Calculated properties

According to LAK on r2SCAN geometries, a Ga atom (neighbours O at 1.83, 1.84 and 1.85 Å; H at 1.62 Å; nearest metal Ga at 3.08 Å; 1.62 Å from the defect) at an O vacancy with one H 3.1 Å away (charge -1; as H on metal; the missing O was bonded to 2 Ga and 1 Zn; the metals nearest to the vacant site are In at 1.8 Å, Zn at 2.1 Å, Ga at 2.7 Å, In at 3.0 Å and Ga at 3.1 Å) in amorphous 1:1:2 indium-gallium-zinc oxide (remark: such values missed their lab check; a learned potential made the glass; it may ionize in a larger cell; metals trap two of the electrons, and in HSE06 such forms are almost never as stable as charge +1) has a ⁷¹Ga C_Q of -13.3 MHz and an asymmetry parameter η of the electric field gradient tensor of 0.55.
According to HSE06 on r2SCAN geometries, a Ga atom (neighbours O at 1.85, 1.87 and 1.88 Å; H at 1.65 Å; nearest metal Zn at 2.97 Å; 1.65 Å from the defect) at an O vacancy holding two H (charge +2; as one H on metal and a hydroxyl; the missing O was bonded to 1 Ga and 3 Zn; nearest metals Ga at 1.7 Å, Zn at 2.1 Å, Zn at 2.3 Å, Zn at 2.9 Å and Ga at 3.4 Å) in a-Ga-Zn-O (cation ratio Ga:Zn = 1:2) (remark: such values missed their lab check; a learned potential made the glass) has a ⁷¹Ga C_Q of -12.4 MHz and an asymmetry parameter η of the electric field gradient tensor of 0.55.
According to HSE06 on r2SCAN geometries, a Ga atom (bonded to 4 O; 3.22 Å from the defect) at an O vacancy with one H 2.1 Å away (charge -1; as H on metal; the missing O was bonded to 2 In and 1 Ga; the metals nearest to the vacant site are Ga at 1.5 Å, In at 1.7 Å, In at 2.3 Å, Ga at 3.8 Å and In at 3.9 Å) in amorphous 2:1:1 indium-gallium-zinc oxide (remark: such values missed their lab check; a learned potential made the glass; metals trap two of the electrons, and in HSE06 such forms are almost never as stable as charge +1) has a ⁷¹Ga C_Q of 17.6 MHz.
According to LAK on r2SCAN geometries, a Ga atom (bonded to 5 O; 3.45 Å from the defect) at an O vacancy holding one H (charge +1; as H on metal; the missing O was bonded to 1 In and 2 Ga; nearest metals Ga at 2.0 Å, In at 2.1 Å, Ga at 3.0 Å, Ga at 3.1 Å and Ga at 3.6 Å) in amorphous In-Ga oxide (In:Ga = 1:5) (remark: such values missed their lab check; a learned potential made the glass) has a ⁷¹Ga C_Q of 12.5 MHz.
At the r²SCAN level, a Ga atom (bonded to 4 O at 1.85 to 1.90 Å) in amorphous 1:1:4 indium-gallium-zinc oxide (defect-free, quenched sample 5) (remark: such values missed their lab check; a learned potential made the glass; the sign means little, as η is near 1) shows a ⁷¹Ga C_Q of -10.5 MHz and an asymmetry parameter η of the electric field gradient tensor of 0.95.
According to HSE06 on r2SCAN geometries, a Ga atom (bonded to 4 O; 3.14 Å from the defect) at interstitial H (charge -1; as H on metal; nearest metals In at 1.8 Å, Ga at 2.2 Å, Zn at 2.6 Å, Zn at 2.7 Å and Ga at 2.9 Å) in amorphous 5:1:6 indium-gallium-zinc oxide (remark: such values missed their lab check; a learned potential made the glass; usually not the lowest form at this charge; the sign means little, as η is near 1) has a ⁷¹Ga C_Q of 23.5 MHz.
At the r²SCAN level, a Ga atom (bonded to 4 O; 3.53 Å from the defect) at an O vacancy holding one H (charge -1; as H on metal; the missing O was bonded to 3 Ga; nearest metals Ga at 1.5 Å, Ga at 2.0 Å, Zn at 2.7 Å, Ga at 2.8 Å and Zn at 3.4 Å) in a-Ga-Zn-O (cation ratio Ga:Zn = 2:1) (remark: such values missed their lab check; a learned potential made the glass; metals trap two of the electrons) shows a ⁷¹Ga C_Q of 22.2 MHz and an asymmetry parameter η of the electric field gradient tensor of 0.58.
According to LAK on r2SCAN geometries, a Ga atom (neighbours O at 1.81, 1.84 and 1.92 Å; H at 1.63 Å; nearest metal Zn at 2.95 Å; 1.63 Å from the defect) at an O vacancy with one H 4.1 Å away (charge +1; as H on metal; the missing O was bonded to 2 Ga and 1 Zn; the metals nearest to the vacant site are Zn at 2.0 Å, Ga at 2.5 Å, Ga at 3.3 Å, In at 3.6 Å and In at 3.7 Å) in InGaZnO4 (amorphous, low density, 4.75 g/cm³) (remark: such values missed their lab check; a learned potential made the glass; includes a lasting rearrangement of the glass) has a ⁷¹Ga C_Q of -19.5 MHz and an asymmetry parameter η of the electric field gradient tensor of 0.82.
According to r²SCAN, a Ga atom (bonded to 4 O; 3.59 Å from the defect) at interstitial H (charge -1; as a hydroxyl; nearest metals Ga at 2.4 Å, In at 2.8 Å, Ga at 2.9 Å, Ga at 3.1 Å and Ga at 3.4 Å) in a-In-Ga-O (cation ratio In:Ga = 1:2) (remark: such values missed their lab check; a learned potential made the glass; metals trap two of the electrons, and in HSE06 such forms are almost never as stable as charge +1) has a ⁷¹Ga C_Q of 26.6 MHz and an asymmetry parameter η of the electric field gradient tensor of 0.59.
According to HSE06 on r2SCAN geometries, a Ga atom (bonded to 4 O at 1.83 to 1.88 Å) (the lower in coupling of 2 such) in amorphous 1:2:1 indium-gallium-zinc oxide (defect-free, quenched sample 6) (remark: such values missed their lab check; a learned potential made the glass) has a ⁷¹Ga C_Q of -10.2 MHz.
According to HSE06 on r2SCAN geometries, a Ga atom (bonded to 4 O; 3.77 Å from the defect) at an O vacancy (charge +2; the missing O was bonded to 3 In and 1 Ga; nearest metals In at 2.1 Å, Ga at 2.4 Å, In at 2.5 Å, In at 2.7 Å and Ga at 3.3 Å) in a-In-Ga-O (cation ratio In:Ga = 3:1) (remark: such values missed their lab check; a learned potential made the glass; the sign means little, as η is near 1) has a ⁷¹Ga C_Q of -6.1 MHz.
At the HSE06 on r2SCAN geometries level, a Ga atom (bonded to 5 O at 1.84 to 2.12 Å) in amorphous 1:4:1 indium-gallium-zinc oxide (defect-free, quenched sample 6) (remark: such values missed their lab check; a learned potential made the glass; the sign means little, as η is near 1) shows a ⁷¹Ga C_Q of 16.6 MHz.